First-principles data

intermetallic Li2Y in Fd-3m, no. 227, V_{Li}^{0} center, supercell of 24 atoms, under yttrium-rich conditions by MACE-MPA-0 (machine-learned potential) → defect formation energy 0.90 eV
aluminum hafnium vanadium oxide AlHf2VO8 in I-4, no. 82, v_{Hf}^{0} center (site 1 of 2), relative to the pure elements, supercell of 24 atoms by r2SCAN meta-GGA (remark: doubtful: it includes the strain energy of another functional's geometry) → defect formation energy 16.99 eV
Nb3CP2 in R32, no. 155, O_{i}^{0} center, relative to the pure elements, supercell of 24 atoms by RPBE (remark: doubtful: it includes the strain energy of another functional's geometry) → defect formation energy -1.67 eV
Ga3AsSb2 in Cm, no. 8, Sb_{As}^{0} center, relative to the pure elements, supercell of 30 atoms by MACE-MPA-0 (machine-learned potential) → defect formation energy 0.32 eV